First-principles data

- PH3 adsorbed on fluorinated bixbyite Y2O3(111), with 9.3 F per nm², coverage 0.52 per nm², intact: rev-vdW-DF2//r2SCAN+rVV10 (remark: not checked against measurements; one of several forms of this termination) binding energy to the surface (negative if bound) -0.44 eV
- atomic N on AlN(0001) with OH on 75% and H$_{2}$O on 25% of the top Al atoms, coverage of 1.00 nm⁻²: ωB97M-V//r2SCAN+rVV10 (remark: not checked against measurements; the slab has an unscreened polarization field; the surface is metastable, as it has a lower form; at best metastable, as a reacted form is lower in r2SCAN+rVV10) binding energy to the surface (negative if bound) -0.07 eV, ΔE$_{ads}$ relative to ½ N$_{2}$(g) 4.94 eV
- PH$_{3}$ on unterminated Si(111)-(2×2) adatom/rest-atom surface, molecular adsorption, coverage 0.65 nm⁻²: r2SCAN+rVV10 (remark: this method missed its lab check; the gap nearly closes, so it's sensitive to the cell and method) binding energy to the surface (negative if bound) -0.61 eV
- HI on Si-terminated tetragonal MoSi$_{2}$(112) with 6.5 preadsorbed I atoms per nm², slab area 1.24 × 10⁻¹⁴ cm² per cell: rev-vdW-DF2 (remark: this method missed its lab check on clean surfaces; the surface itself rearranges; the layer has a lower arrangement that the search missed) ΔE$_{ads}$ (negative for stable adsorption) -0.28 eV
- N2 adsorbed on Mo(110) precovered with 2.3 (EtCp) per nm², 1.75 nm² cell: optB88-vdW//rev-vdW-DF2 (remark: the same calculation in rev-vdW-DF2 missed its lab check on clean surfaces) ΔE$_{ads}$ (negative for stable adsorption) -1.23 eV
- CF$_{4}$ on rutile-phase SnO$_{2}$(110) bearing 4.7 singly coordinated OH and 4.7 bridging OH per nm², molecular adsorption, coverage 0.78 nm⁻²: rev-vdW-DF2//r2SCAN+rVV10 (remark: not checked against measurements; depends on the slab's thickness) binding energy to the surface (negative if bound) -0.18 eV
- GaMe3 adsorbed on fluorinated hexagonal La2O3(0001), with 15.0 F per nm², molecular adsorption, coverage 0.83 nm⁻²: RPBE-D3//r2SCAN+rVV10 (remark: not checked against measurements; one of several forms of this termination; the surface is metastable, as it has a lower form) binding energy to the surface (negative if bound) -0.65 eV
- HI adsorbed on Si-terminated NbSi2(10-12) precovered with 7.8 F per nm², 1.53 nm² cell: optB88-vdW//rev-vdW-DF2 (remark: the same calculation in rev-vdW-DF2 missed its lab check on clean surfaces; the surface itself rearranges; the layer rearranges into a lower form than its reference) ΔE$_{ads}$ (negative for stable adsorption) -0.57 eV, change in adsorption energy relative to the clean surface (positive = weaker binding) -0.19 eV
- Al(N(CH3)2)2(iPr-amd) adsorbed on Al-terminated Ni2Al3(10-11), iPr-amd: N,N'-diisopropylacetamidinate: RPBE//rev-vdW-DF2 (remark: the same calculation in rev-vdW-DF2 missed its lab check) ΔE$_{ads}$ (negative for stable adsorption) -0.23 eV, formation energy (reference phases: Al(s), CH$_{4}$(g), NH$_{3}$(g), H$_{2}$(g)) 11.49 eV
- AlCl3 adsorbed on Al/Sc-terminated Al3Sc(111) precovered with 8.6 Cl per nm², 1.16 nm² cell: optB88-vdW//rev-vdW-DF2 (remark: the same calculation in rev-vdW-DF2 missed its lab check on clean surfaces; an adsorbed state may be short-lived) ΔE$_{ads}$ (negative for stable adsorption) -0.49 eV
- dicobalt hexacarbonyl tert-butylacetylene adsorbed on bare GaAs(110), coverage 0.74 per nm², intact: RPBE-D3//r2SCAN+rVV10 (remark: the same calculation in r2SCAN+rVV10 missed its lab check) binding energy to the surface (negative if bound) -0.75 eV
- Zr(NEtMe)4 adsorbed on bare GaN(10-10), molecular adsorption, coverage 0.55 nm⁻²: rev-vdW-DF2//r2SCAN+rVV10 (remark: not checked against measurements; partly dissociated, with a bond stretched by over 18%) binding energy to the surface (negative if bound) -4.04 eV
- acetylacetone (enol) adsorbed on chlorinated α-Al2O3(0001), with 5.1 terminal Cl and 5.1 bridging OH per nm², molecular adsorption, coverage 0.73 nm⁻²: ωB97M-V//r2SCAN+rVV10 (remark: not checked against measurements) binding energy to the surface (negative if bound) -1.23 eV
- atomic I adsorbed on Al-terminated NiAl(100): optB88-vdW//rev-vdW-DF2 (remark: the same calculation in rev-vdW-DF2 missed its lab check) ΔE$_{ads}$ (negative for stable adsorption) -3.34 eV, formation energy relative to HI(g) and H$_{2}$(g) -2.26 eV
- GaMe3 adsorbed on hydroxylated monoclinic ZrO2(-111), with 2.3 terminal OH, 2.3 bridging OH and 2.3 H2O per nm², molecular adsorption, coverage 0.75 nm⁻²: RPBE-D3//r2SCAN+rVV10 (remark: not checked against measurements; a bond of the surface opens) binding energy to the surface (negative if bound) -0.81 eV
- CH$_{3}$NC(CH$_{3}$)NCH$_{2}$ on Ru(10$\bar{1}$5) with 17.7 preadsorbed Si atoms per nm², slab area 1.35 × 10⁻¹⁴ cm² per cell: r2SCAN+rVV10//rev-vdW-DF2 (remark: the same calculation in rev-vdW-DF2 missed its lab check on clean surfaces; an adsorbed state may be short-lived; the layer is metastable) ΔE$_{ads}$ (negative for stable adsorption) -4.08 eV, change in adsorption energy relative to the clean surface (positive = weaker binding) 0.04 eV